Simulation summary

compound & space group & theory & result & measured \\
\hline
PbPuCl6 & R-3 & HSE & calculated band gap 2.07 eV & - \\
TaVP & P-62m & r²SCAN & mean net atomic charge of Ta from Bader analysis 1.00 e; mean net atomic charge of V from Bader analysis 0.77 e; mean net atomic charge of P from Bader analysis -1.78 e & - \\
Ba3PdAs4 & Immm & r2SCAN+rVV10 & number of electrons in occupied 5p states per Ba atom 6.0; DOS-weighted average of E − EF over occupied Ba 5p states -13.72 eV; number of electrons in occupied 4d states per Pd atom 9.3; DOS-weighted average of E − EF over occupied Pd 4d states -3.23 eV; number of electrons in occupied 4s states per As atom 1.7; DOS-weighted average of E − EF over occupied As 4s states -10.59 eV & - \\
Se2IBr & C2/c & r2SCAN+SOC & hole-band spin splitting 0.00 meV; VB spin-splitting coefficient α 0.00 eV Å; conduction-band spin splitting 0.00 meV; conduction-band spin-splitting constant α 0.00 eV Å & - \\
Cr2SnGeO8 & C2/m & r2SCAN+U & energy above hull (E_hull) 65 meV per atom; ρ 5.77 g cm⁻³; DFT+SOC formation energy -1.942 eV atom⁻¹ & - \\
LaAgPb & P6_3mc & r²SCAN & (ρλ)_max (worst transport axis) 393 ×10⁻¹⁶ Ω m² & - \\
Cu6Zn3Si & P21/m & r²SCAN & volume per atom 12.2 Å³ per atom & - \\
TiCuAuZn & F-43m & r²SCAN & Ti-3d N(EF) per eV per Ti atom 1.16; Cu-3d N(EF) per eV per Cu atom 0.14; Au-5d N(EF) per eV per Au atom 0.077; Zn-3d N(EF) per eV per Zn atom 0.007 & - \\
BiTi4S8 & C2 & r2SCAN shifted to the HSE06 gap & principal refractive index at 589 nm (6° from a) 2.90; principal refractive index at 589 nm (axis nearly normal to the ab plane) 2.93; refractive index for 589 nm light polarised parallel to the b-axis 4.14 & - \\
C13H9CoN5O5 & C2/c & r2SCAN+rVV10 & electron effective mass mn* (density of states) 7.2 mₑ; effective DOS Nc (T = 300 K) 4.9e+20 cm^-3; spacing of the two lowest conduction bands in the spin channel of the CBM 0.00 eV; exchange splitting between the conduction band minima of the two spin channels 0.52 eV; hole mass 44 mₑ; hole density-of-states effective mass 10 mₑ & - \\
Mg2Pd3Cu & P-3m1 & r²SCAN & Pd-4d N(EF) per eV per Pd atom 0.17; Cu-3d N(EF) per eV per Cu atom 0.077 & - \\
NbSe3 & Cmcm & r2SCAN+rVV10 & plasma frequency 4.50 eV; Fermi velocity vF (rms) 7.69 ×10⁵ m/s; ρλ 21.4 ×10⁻¹⁶ Ω m²; min. plasma freq. 1.71 eV; maximum plasma energy ħω_p 6.90 eV; resistivity scaling figure of merit ρλ for the best axis 11.4 ×10⁻¹⁶ Ω m² & NbSe3 (P21/m): plasma energy = 1.15 eV (along chain direction) \\